First-principles data

HSE06 gives C in place of O with additional H near the interface of amorphous SiO2 atop amorphous InGaZnO4 in model 2 (at a depth of 1.7 Å in amorphous SiO2 from interface 1) (remark: one site in one model; the passivant doesn't stay bonded at the defect) a net spin moment (charge state +3) of 0.00 μB.
RPBE-D3(0) on r2SCAN+rVV10 geometries gives one NO molecule on free-standing monolayer h-BN with a triangular nine-atom hole (six B and three N) whose 9 rim atoms each carry one H (TS geometry for crossing the membrane) a net spin moment of 1 μB.
HSE06 gives Si-for-Se substitution in a freestanding 1T-phase PtSe2 monolayer (remark: such sites, shapes and spins missed their lab check) a net spin moment (charge -1) of 1 μB, a distance from the Si atom to its nearest neighbour, Pt (charge -1) of 2.35 Å and a Bader charge of the Si atom (charge -1) of 1.48 e.
HSE06 gives an O vacancy close to the interface between SiO2 and 4H-SiC(1-100) (0.3 Å from interface 2 in a-SiO2, coordinated by 2 Si) (remark: one site in one model) a net spin moment (charge state +2) of 0.00 μB and a shortest distance across the vacancy, Si-Si (charge state +2) of 4.11 Å.
HSE06 predicts that interstitial H near the interface of SiO2 on Si(110) (1.5 Å into the Si from interface 1, bonded to 2 Si at charge +1, bonded to 1 Si at charge -1) (remark: one site in one model; its depth differs with its charge) has a net spin moment (charge state -1) of 0.00 μB, a length of the H atom's shortest bond, to Si (charge state -1) of 1.728 Å and an intrinsic atomic orbital (IAO) charge of the H atom (charge state -1) of -0.27 e.
HSE06 predicts that OH_Se in free-standing monolayer 1T-HfSe2 (remark: a carrier spreads over the cell; such sites, shapes and spins missed their lab check) has a net spin moment (charge 0) of 1 μB.
HSE06 gives a Si vacancy near the SiO2/Si0.75Ge0.25(001) interface (Si0.75Ge0.25 strained to Si) (distance into Si0.75Ge0.25 from interface 2: 0.6 Å, first coordination shell of 2 O and 2 Si) (remark: one site in one model) a net spin moment (charge state 0) of 0.00 μB and a shortest distance across the vacancy, O-Si (charge state 0) of 1.63 Å.
HSE06 predicts that Pt-for-Mo substitution in a freestanding 2H-phase MoS2 monolayer (remark: such sites, shapes and spins missed their lab check) has a net spin moment (charge +2) of 0.0 μB, a distance from the Pt atom to its nearest neighbour, S (charge +2) of 2.32 Å, a Bader charge of the Pt atom (charge +2) of 0.17 e, a net spin moment (charge +1) of 1 μB, a distance from the Pt atom to its nearest neighbour, S (charge +1) of 2.31 Å and a Bader charge of the Pt atom (charge +1) of 0.19 e.